First-principles data

LDA predicts that Sn4S2TeSe [Pm] (remark: doubtful: it includes the strain energy of another functional's geometry) has an enthalpy of mixing ΔH_mix from the Pmn21 end members Sn2STe and Sn2SSe of 6.665 meV per atom.